When C₁₀H₁₂F₂O₂S (P2₁) is calculated with r²SCAN+rVV10, the average electron effective mass is 2.80 m_0.
We ran r²SCAN+rVV10 on C₂₀H₁₇NO₂ (P1) and found that its average electron effective mass is 4.50 m_0.
When FeGe₂O₄ (P4₁22) is calculated with r²SCAN+U, the average electron effective mass is 0.79 m_0.
When HgAg₂GeTe₃Se (Cm) is calculated with r²SCAN+rVV10, the average electron effective mass is 0.13 m_0.
When Ti₃LiNaO₇ (Fmmm) is calculated with r2SCAN, the average electron effective mass is 1.90 m_0.
We ran r2SCAN on RhInBa₃O₆ (R3̄c) and found that its average electron effective mass is 0.50 m_0.
When PuCoNiO₆ (P3̄1c) is calculated with r²SCAN+U, the average electron effective mass is 10.00 m_0.
We ran r2SCAN on TaCa₇Si₂N₉ (P2₁/m) and found that its average electron effective mass is 0.69 m_0.
We ran r²SCAN+U on MnFr₂F₅ (P4/mmm) and found that its average electron effective mass is 11.00 m_0.
We ran r2SCAN on PbSbO2At (Cmcm) and found that its average electron effective mass is 0.35 m_0.
When NpPbRb₂S₄ (P2/m) is calculated with r²SCAN+rVV10, the average electron effective mass is 13.00 m_0.
When Te (P6₃mc) is calculated with r²SCAN+rVV10, the average electron effective mass is 0.10 m_0. Experimentally, Te (P3121) has an electron mass of 0.08 m_e (density-of-states).
We ran r2SCAN on V₄Bi₃LaO₁₆ (C222) and found that its average electron effective mass is 2.10 m_0.
When LuBi(BO3)2 (R-3) is calculated with r2SCAN, the average electron effective mass is 1.20 m_0.
When WLu₂O₆ (P2/c) is calculated with r2SCAN, the average electron effective mass is 4.30 m_0.
When In₂ScNaBr₆ (R3) is calculated with r²SCAN+rVV10, the average electron effective mass is 4.40 m_0.
When BiBr₂F (Immm) is calculated with r²SCAN+rVV10, the average electron effective mass is 0.58 m_0.
When NASICON-type CsZr₂P₃O₁₂ is calculated with r2SCAN, the average electron effective mass is 5.20 m_0.
We ran r2SCAN on Sn₆SiO₈ (P6₃mc) and found that its average electron effective mass is 0.48 m_0.
When TaNpNaO₆ (P3̄1c) is calculated with r2SCAN, the average electron effective mass is 18.00 m_0.
When YMgO₄B (Pnma) is calculated with r2SCAN, the average electron effective mass is 0.59 m_0.
We ran r²SCAN+rVV10 on C4H3FN2O2 (P21/c) and found that its average electron effective mass is 4.40 m_0.
When MnCuRb₂S₄ (Fddd) is calculated with r²SCAN+rVV10, the average electron effective mass is 1.10 m_0.
When Lu4Al2O9 (P21/c) is calculated with r2SCAN, the average electron effective mass is 0.43 m_0.